First-principles data

PBEsol predicts that Ir-site Ru (RuIr) in D019 WIr₃ (1 in 18) has a DOS near EF (about ±0.4 eV) of 0.519 states/eV per atom. PBEsol gives Si-site Cd (CdSi) in C54 TiSi₂ (Fddd, orthorhombic) (6.25% Cd) a DOS near EF (about ±0.4 eV) of 0.450 states/eV per atom. HSEsol gives hexagonal ZrCoC (P6̄2m, hexagonal) a DOS near EF (about ±0.4 eV) of 0.213 states/eV per atom, a spin polarization ratio near the Fermi energy of 21.36 % and a max. atomic spin moment ms of 1.628 μB. r2SCAN gives Ag substituting for Au in MgYAuCu (F-43m) (1 in 8) a DOS near EF (about ±0.4 eV) of 0.573 states/eV per atom. HSE06 gives Ni-site Pd (PdNi) (next to 4 Co and 4 Ni) in orthorhombic Y₂Co₅Ni₅ (Pmmm, orthorhombic) (1 in 10) (remark: doubtful: the cells may be in different spin or electronic states, so their differences needn't come from the stated change) a DOS near EF (about ±0.4 eV) of 0.332 states/eV per atom, a spin polarization ratio near the Fermi energy of -23.37 %, a net spin magnetic moment per cell of 21.88 μB and a max. atomic spin moment ms of 2.167 μB. HISS predicts that Sc-site Ti (TiSc) in trigonal Sc₂C (P3̄m1, trigonal) (1 in 18) has a DOS near EF (about ±0.4 eV) of 0.547 states/eV per atom. vdW-DF2 gives tetragonal ZrTa₂WC₄ (I4̄m2, tetragonal) a DOS near EF (about ±0.4 eV) of 0.374 states/eV per atom. MS-B86bl predicts that a neutral O vacancy defect (VO) (5-fold site) in cubic Mg₆AlO₈ (Fm3̄m, cubic) (60-atom cell) has a DOS near EF (about ±0.4 eV) of 0.476 states/eV per atom. r2SCAN gives Ge substituting for Sn (site 3 of 3) in Ca2Ag3AlSn4 (C222) (1 in 12) a DOS near EF (about ±0.4 eV) of 0.213 states/eV per atom. r2SCAN predicts that Fe substituting for Cu in CaCu3Ir4O12 (Im-3) (1 in 6) (remark: doubtful: the average over energy may be far from the value at the Fermi level itself, and can even change the other way) has a DOS near EF (about ±0.4 eV) of 0.458 states/eV per atom. r2SCAN gives a neutral Ba antisite on the Sr site (BaSr) in hexagonal Ba₃Sr₂Sb₃ (P6₃/mcm, hexagonal) (32-atom cell) a DOS near EF (about ±0.4 eV) of 0.375 states/eV per atom. PBEsol predicts that Ta4CrMo5C4N6 (P3m1) (far pair) has a DOS near EF (about ±0.4 eV) of 0.263 states/eV per atom. HSE06 predicts that hexagonal ZrPtSi (P6₃mc, hexagonal) has a DOS near EF (about ±0.4 eV) of 0.197 states/eV per atom. WC gives Zr-site Hf (HfZr) in tetragonal ZrGaAl₂ (P4/mmm, tetragonal) (1 in 8) a DOS near EF (about ±0.4 eV) of 0.439 states/eV per atom. HSE06 gives N-site O (ON) (next to 2 Hf, 1 Nb and 3 Zr) in monoclinic HfZr₂NbN₄ (P2/m, monoclinic) (1 in 16) a DOS near EF (about ±0.4 eV) of 0.288 states/eV per atom. In the lab, V2O3 (R-3c) shows an ordered moment of 1.2 μB (for V). HSE06 predicts that rhombohedral V₂O₃ has a DOS near EF (about ±0.4 eV) of 0.002 states/eV per atom and a max. atomic spin moment ms of 1.674 μB. HSEsol predicts that Sr-site Ca (CaSr) in monoclinic SrPtPd₂As (C2/m, monoclinic) (1 in 6) has a DOS near EF (about ±0.4 eV) of 0.346 states/eV per atom. PBEsol predicts that a neutral Ni vacancy defect (VNi) in cubic MgRuNiGa (F4̄3m, cubic) (32-atom cell) has a DOS near EF (about ±0.4 eV) of 0.508 states/eV per atom. PBEsol gives Si-site Bi (BiSi) (site 3 of 3) in cubic Fe₁₁Si₅ (Pm3̄m, cubic) (10% Bi) a DOS near EF (about ±0.4 eV) of 0.807 states/eV per atom, a spin polarization ratio near the Fermi energy of 32.24 %, a net spin magnetic moment per cell of 25.84 μB and a max. atomic spin moment ms of 2.643 μB. rev-vdW-DF2 predicts that LaPt4Zn2Al (R-3m) has a DOS near EF (about ±0.4 eV) of 0.431 states/eV per atom. WC predicts that Pd-site Nb (NbPd) in trigonal Pd₂In₃ (P3̄m1, trigonal) (1 in 12) has a DOS near EF (about ±0.4 eV) of 0.396 states/eV per atom. PBEsol predicts that a neutral C antisite on the Al site (CAl) (next to 6 Al and 6 Hf) in trigonal Hf₃NbAl₂C₂ (P3m1, trigonal) (32-atom cell) has a DOS near EF (about ±0.4 eV) of 0.366 states/eV per atom. PBEsol gives Hf-site Zr (ZrHf) (site 5 of 5) in rhombohedral Hf₅Ti₂C₃N₄ (R3m, rhombohedral) (6.67% Zr) a DOS near EF (about ±0.4 eV) of 0.254 states/eV per atom. HISS gives As substituting for Si (site 2 of 2) in Ca2AgSi3 (Fmmm) (1 in 12) a DOS near EF (about ±0.4 eV) of 0.180 states/eV per atom.